At the r²SCAN+rVV10 level, a slab model of the monoclinic ZrO2 (-101) surface (P21/c, free-standing, 7 cation layers) (clean slab) (remark: not checked against measurements) shows a mean bond length in cation layer 1 (counted from the surface, mean of both faces) of 2.044 Å, a mean bond length in cation layer 2 (counted from the surface, mean of both faces) of 2.140 Å, a mean bond length in cation layer 3 (counted from the surface, mean of both faces) of 2.163 Å and a mean bond length in cation layer 4 (counted from the surface, mean of both faces) of 2.141 Å.
According to r²SCAN+rVV10, a free-standing (111) film of 5 cation layers cut from polar orthorhombic (Pca21) Hf0.5Zr0.5O2 (polar axis c, Hf and Zr in alternate planes, with 1 HF taken up on each face per 45 Å² cell) (remark: not checked against measurements) has a mean bond length in cation layer 1 (counted from the polarization's positive face) of 2.110 Å, a mean bond length in cation layer 2 (counted from the polarization's positive face) of 2.132 Å, a mean bond length in cation layer 3 (counted from the polarization's positive face) of 2.129 Å, a mean bond length in cation layer 4 (counted from the polarization's positive face) of 2.128 Å and a mean bond length in cation layer 5 (counted from the polarization's positive face) of 2.115 Å.
According to r²SCAN+rVV10, a vacuum-separated HfO2 (100) slab containing 6 cation planes and constructed from the non-centrosymmetric orthorhombic structure (space group Pca2_1) (polar axis: c, adsorbed HF: 1 per face, cell area: 25 Å²) (remark: not checked against measurements) has a mean bond length in cation layer 1 (counted from the surface, mean of both faces) of 2.096 Å, a mean bond length in cation layer 2 (counted from the surface, mean of both faces) of 2.126 Å and a mean bond length in cation layer 3 (counted from the surface, mean of both faces) of 2.129 Å.
According to r²SCAN+rVV10, a freestanding corundum-type Al2O3 (α phase, R-3c) nanosheet with (10-10) faces and a thickness of 12 cation layers (3 O replaced with 3 NH per face per 62 Å² surface unit cell, indices based on a 4.8 × 4.8 × 13.0 Å unit cell) (remark: not checked against measurements) has a mean bond length in cation layer 1 (counted from the surface, mean of both faces) of 1.829 Å, a mean bond length in cation layer 2 (counted from the surface, mean of both faces) of 1.913 Å, a mean bond length in cation layer 3 (counted from the surface, mean of both faces) of 1.886 Å, a mean bond length in cation layer 4 (counted from the surface, mean of both faces) of 1.901 Å, a mean bond length in cation layer 5 (counted from the surface, mean of both faces) of 1.900 Å and a mean bond length in cation layer 6 (counted from the surface, mean of both faces) of 1.898 Å.
At the r²SCAN+rVV10 level, the 4-cation-layer rutile (P42/mnm) TiO2(110) slab in vacuum ((2×1) surface cell of 38 Å², 2 NH3 adsorbed per side) (remark: not checked against measurements) shows a mean bond length in cation layer 1 (counted from the surface, mean of both faces) of 1.936 Å and a mean bond length in cation layer 2 (counted from the surface, mean of both faces) of 1.945 Å.
At the r²SCAN+rVV10 level, a free-standing (100) film of 2 cation layers cut from body-centred tetragonal (P42/mnm) GaN (Miller indices referred to a 5.5 × 5.5 × 3.2 Å cell, clean surface) (remark: not checked against measurements) shows a mean bond length in cation layer 1 (counted from the surface, mean of both faces) of 1.868 Å.
At the r²SCAN+rVV10 level, a free-standing (101) film of 6 cation layers cut from rutile (P42/mnm) GeO2 (2×1 cell, with 5 H2O taken up on each face per 46 Å² cell) (remark: not checked against measurements) shows a mean bond length in cation layer 1 (counted from the surface, mean of both faces) of 1.884 Å, a mean bond length in cation layer 2 (counted from the surface, mean of both faces) of 1.887 Å and a mean bond length in cation layer 3 (counted from the surface, mean of both faces) of 1.887 Å.
According to r²SCAN+rVV10, an unsupported w-ZnO(10-10) film (P6_3mc, 6 cation layers) (relaxed in-plane lattice parameters, as-cut surface areas, clean surfaces) (remark: not checked against measurements) has a mean bond length in cation layer 1 (counted from the surface, mean of both faces) of 1.926 Å, a mean bond length in cation layer 2 (counted from the surface, mean of both faces) of 1.973 Å and a mean bond length in cation layer 3 (counted from the surface, mean of both faces) of 1.973 Å.